Crystal, System, Theory, Remark, Electronic energy of the S = 1/2 state with respect to the S = 5/2 state [eV]
gaseous CoCl2(NH2)⁺, "sextet, cation of: amidodichlorocobalt", ωB97M-V//ωB97X-D3(BJ), "the doublet is spin-contaminated, so the true gap may differ much", 0.32